Mg3Rh3Ga2B (P-62m) / r2SCAN / electric field gradient (EFG) Vzz at magnesium nuclei: -0.44 ×10²¹ V/m² / EFG asymmetry parameter η at the Mg site: 0.32 / magnitude of e²qQ/h at the Mg site: 2.13 MHz / highest Mg NQR frequency: 0.626 MHz / electric field gradient (EFG) Vzz at rhodium nuclei: -2.84 ×10²¹ V/m² / EFG asymmetry parameter η at the Rh site: 0.49
Y₂AgIn (P4/mmm, tetragonal) / r2SCAN / electric field gradient (EFG) Vzz at yttrium nuclei: -0.47 ×10²¹ V/m² / EFG asymmetry parameter η at the Y site: 0.00 / electric field gradient (EFG) Vzz at silver nuclei: 3.46 ×10²¹ V/m² / EFG asymmetry parameter η at the Ag site: 0.00 / electric field gradient (EFG) Vzz at indium nuclei: -8.67 ×10²¹ V/m² / EFG asymmetry parameter η at the In site: 0.00
W₂Si (Fddd, orthorhombic) / r2SCAN / electric field gradient (EFG) Vzz at silicon nuclei: 3.28 ×10²¹ V/m² / EFG asymmetry parameter η at the Si site: 0.01
ZnSn(SO4)3 (R3c) / r2SCAN / electric field gradient (EFG) Vzz at sulfur nuclei: -3.87 ×10²¹ V/m² / EFG asymmetry parameter η at the S site: 0.44 / magnitude of e²qQ/h at the S site: 6.49 MHz / highest S NQR frequency: 3.35 MHz
Ca2ScGaSe5 (Cmc21) / r2SCAN / electric field gradient (EFG) Vzz at scandium nuclei: 0.56 ×10²¹ V/m² / EFG asymmetry parameter η at the Sc site: 0.51 / magnitude of e²qQ/h at the Sc site: 2.97 MHz / highest Sc NQR frequency: 0.618 MHz / electric field gradient (EFG) Vzz at gallium nuclei: -4.58 ×10²¹ V/m² / EFG asymmetry parameter η at the Ga site: 0.74
C₄H₈CdF₄MoN₂O₄ (P3₂21, trigonal) / r²SCAN+rVV10 / electric field gradient (EFG) Vzz at cadmium nuclei: 7.93 ×10²¹ V/m² / EFG asymmetry parameter η at the Cd site: 0.62 / electric field gradient (EFG) Vzz at molybdenum nuclei: -9.65 ×10²¹ V/m² / EFG asymmetry parameter η at the Mo site: 0.98 / magnitude of e²qQ/h at the Mo site: 5.13 MHz / highest Mo NQR frequency: 1.36 MHz
GdBi2O4At (P4/mmm) / r2SCAN / electric field gradient (EFG) Vzz at gadolinium nuclei: -4.43 ×10²¹ V/m² / EFG asymmetry parameter η at the Gd site: 0.00 / magnitude of e²qQ/h at the Gd site: 136 MHz / highest Gd NQR frequency: 68.0 MHz / electric field gradient (EFG) Vzz at bismuth nuclei: -19.2 ×10²¹ V/m² / EFG asymmetry parameter η at the Bi site: 0.00
Mn2FeSnO6 (P1) / r²SCAN+U / electric field gradient (EFG) Vzz at iron nuclei: 5.07 ×10²¹ V/m² / EFG asymmetry parameter η at the Fe site: 0.32 / electric field gradient (EFG) Vzz at tin nuclei: 4.28 ×10²¹ V/m² / EFG asymmetry parameter η at the Sn site: 0.13
Sr₂Pt₇O₁₈ (P1̄, triclinic) / r2SCAN / electric field gradient (EFG) Vzz at strontium nuclei: -3.52 ×10²¹ V/m² / EFG asymmetry parameter η at the Sr site: 0.96 / magnitude of e²qQ/h at the Sr site: 25.9 MHz / highest Sr NQR frequency: 3.98 MHz
NiP₄O₁₂ (C2/c, monoclinic) / r²SCAN+U / electric field gradient (EFG) Vzz at nickel nuclei: -6.13 ×10²¹ V/m² / EFG asymmetry parameter η at the Ni site: 0.34 / magnitude of e²qQ/h at the Ni site: 24.0 MHz / highest Ni NQR frequency: 12.2 MHz
Cs2CeHo2S6 (C2/m) / r²SCAN+rVV10 / electric field gradient (EFG) Vzz at cesium nuclei: -13.5 ×10²¹ V/m² / EFG asymmetry parameter η at the Cs site: 0.02 / magnitude of e²qQ/h at the Cs site: 1.12 MHz / highest Cs NQR frequency: 0.239 MHz / electric field gradient (EFG) Vzz at cerium nuclei: 7.57 ×10²¹ V/m² / EFG asymmetry parameter η at the Ce site: 0.02
HfZr₂NbZn₈ (R3m, rhombohedral) / r2SCAN / electric field gradient (EFG) Vzz at hafnium nuclei: 4.84 ×10²¹ V/m² / EFG asymmetry parameter η at the Hf site: 0.00 / magnitude of e²qQ/h at the Hf site: 394 MHz / highest Hf NQR frequency: 84.5 MHz / electric field gradient (EFG) Vzz at niobium nuclei: 4.31 ×10²¹ V/m² / EFG asymmetry parameter η at the Nb site: 0.00